triclinic C8H6N2O2S4 (P-1, no. 2), at p = 0.5 GPa | HISS | computed electronic band gap 2.19 eV
monoclinic Cu2HgSiSeTe3 (Cm, no. 8), +2% isotropic strain within the (100) plane | r²SCAN (remark: doubtful: the gap is so narrow that the bands may be crossed or inverted) | computed electronic band gap 0.12 eV
monoclinic TlRbLi2TeSe (Pm, no. 6) | HSE06 | computed electronic band gap 2.02 eV
tetragonal Na2InAlTe4 (I-4, no. 82) | HSE06 | computed electronic band gap 2.56 eV
GeSe2 (P3121) | HSE06 | computed electronic band gap 2.16 eV [expt.: GeSe2 (amorphous, glass): optical gap = 2.24 eV (approximate)]
MgTaRu2 (P4/mmm) | vdW-DF | computed electronic band gap 0.00 eV
rhombohedral TaTiAl10 (R-3, no. 148), -1.5% isotropic strain within the (11-20) plane | r²SCAN | computed electronic band gap 0.00 eV
orthorhombic MoSnTe4 (Cmc2_1, no. 36), at the lattice parameters of ZrSnTe4 | r²SCAN+rVV10 | computed electronic band gap 0.00 eV